Simulation summary

[PBE0-D3(BJ)//ωB97X-D3(BJ)] gas-phase EI fragmentation pathway CH2Br + e⁻ → CHBr + H⁺ + 2e⁻ (remark: not checked against measurements; a ground state's spin is unsure): thermochemical onset at 0 K = 18.15 eV
[r²SCAN] Pca2₁ ZrO2 with 3.12% Ca on cation sites, compensated by vacancies on 1.56% of O sites, clamped to the polar phase's (001) plane at +2% biaxial strain, in its own lowest orientation, one quasi-random Zr31CaO63 cell (remark: not checked against measurements): shortest pseudocubic lattice parameter = 5.022 Å, second-longest pseudocubic lattice parameter = 5.177 Å, largest pseudocubic lattice parameter = 5.394 Å
[r²SCAN on HSE06 geometries] gallium(III) nitride, complex of a gallium-site vacancy and a fluorine-on-nitrogen substitution, charge 0, spin 1/2, about C1 symmetry, nucleus: Ga with 4 N at 1.93 to 1.95 Å, 1.93 Å from the atom with the most spin: ⁶⁹Ga quadrupolar coupling constant CQ = 7.57 MHz, atomic spin population (Voronoi partitioning) = -0.003 electrons
[CCSD(T)//PBE0-D3(BJ)] gas-phase reaction BMe2(NHEt) → BHMe2 + HN=CHMe (remark: not checked against measurements): heat of reaction at 298 K (ΔH, negative if exothermic) = 224.0 kJ mol⁻¹
[ωB97M-V//ωB97X-D3(BJ)] F-loss channel forming GaHF⁻ in DEA to gaseous GaHF2 (remark: not checked against measurements): thermochemical onset at 0 K = 3.67 eV
[HSE] a Si dangling bond (backed by three O) near the interface of SiO2 on the polar faces of 4H-SiC, 4.6 Å into the amorphous SiO2 from interface 1, the Si face, (0001), of 4H-SiC against SiO2, total charge 0, reaction: Si• + HF → Si-F + H (remark: one path at one site in one model; the released atom ends up bonded, not free; an end point may not be fully relaxed; more than one step, with one saddle converged; not checked against measurements): transition-state energy relative to the isolated neutral dangling bond and gas-phase HF = 0.84 eV
[r²SCAN ΔSCF on r²SCAN+rVV10 geometries] bare Rh(111) slab, Cl atom (in Cl3Si; bonded to Si) of reacted SiCl4 (split into Cl3Si (on Rh) and Cl (on Rh)), coverage 1.01 per nm² (remark: its lab check passed, but had no case like this; other products may be lower): EB(Cl 2p3/2) (EF = 0, calibrated to one experimental line) = 199.14 eV
[optB88-vdW//rev-vdW-DF2] the reaction Al(C2H5)* → Al* + C2H5* on Al/Rh-terminated RhAl(110) (remark: this method puts whole depositions too far uphill): energy change of the surface reaction, each species adsorbed on its own = 0.92 eV